DFT results

r²SCAN+rVV10 run on Pm-3m LuPd(110) on C2/c SrGa4O7(001) (remark: this method failed a lab check: work of separation) finished: work of separation = 2.50 J/m²
r²SCAN+rVV10 run on W (110)/β-NaFeO2-type LiGaO2 (100) (remark: this method failed a lab check: a work of adhesion's change between two substrates) finished: work of separation = 1.89 J/m², W_ad (capped at 2γ_metal) = 1.89 J/m², Young's contact angle = 121 deg
r²SCAN+rVV10 run on tetragonal NbP (001) on a cubic YN (100) substrate (remark: this method failed a lab check: work of separation) finished: work of separation = 2.49 J/m²
r²SCAN+rVV10 run on antiperovskite K3AuO (100) on a scheelite CaWO4 (001) substrate finished: work of separation = 1.24 J/m², shortest nearest-neighbor distance across the interface = 2.25 Å, interface dipole Δ = -2.64 eV
r²SCAN+rVV10 run on tetragonal NbAs (001) on a fcc Pt (111) substrate (remark: the work of separation and contact potential missed their lab checks) finished: work of separation = 3.52 J/m², contact potential V_c = -1.37 eV
r²SCAN+rVV10 run on hexagonal CuScO2 (11-20) on a tetragonal AlGaAs2 (001) [zincblende (100)] substrate finished: work of separation = 1.70 J/m², interface dipole Δ = -2.38 eV
r²SCAN+rVV10 run on I4mm Pb2ZrTiO6(100) [perovskite (110)] on Pnma LaLuO3(100) finished: work of separation = 2.53 J/m², interface dipole Δ = -0.41 eV
r²SCAN+rVV10 run on tetragonal Ba2ZrO4 (001) on a SiO2 (001) [I-42d] substrate finished: work of separation = 1.23 J/m², interface dipole Δ = -2.61 eV
r²SCAN+rVV10 run on cubic LaMg2 (111) on a 6H SiC (0001)B substrate (remark: this method failed a lab check: work of separation) finished: work of separation = 3.10 J/m²
r²SCAN+rVV10 run on β-W (111) on a rhombohedral KHoS2 (0001) substrate (remark: this method failed a lab check: work of separation) finished: work of separation = 0.37 J/m²
r²SCAN+rVV10 run on Sc (0001)/rock salt-type TiC (110) finished: work of separation = 4.25 J/m², W_ad (capped at 2γ_metal) = 3.00 J/m², Young's contact angle = 0 deg
r²SCAN+rVV10 run on F-43m GaN(110) on Fd-3m C(110) finished: work of separation = 2.73 J/m², interface dipole Δ = -1.02 eV
r²SCAN+rVV10 run on cubic RuSi (100) on a trigonal GeO2 (10-11) substrate finished: work of separation = 1.76 J/m², interface dipole Δ = -0.65 eV
r²SCAN+rVV10 run on cubic Si (111) on a wurtzite-stannite Cu2MgSiSe4 (010) substrate finished: work of separation = 1.11 J/m², interface dipole Δ = 0.40 eV
r²SCAN+rVV10 run on rock-salt LaBi (100) on a trigonal GeO2 (10-11) substrate (remark: this method failed a lab check: work of separation) finished: work of separation = 1.38 J/m²
r²SCAN+rVV10 run on tetragonal Pb2ZrTiO6 (100) [perovskite (110)] on a tetragonal ZnCN2 (100) substrate finished: work of separation = 0.66 J/m², interface dipole Δ = -1.20 eV